Computed values

With LDA, we obtain for MnZn7 (R-3m) an average DOS within approximately ±0.4 eV of the Fermi level of 0.333 states/eV per atom and a maximum local spin moment of 2.455 μ_B.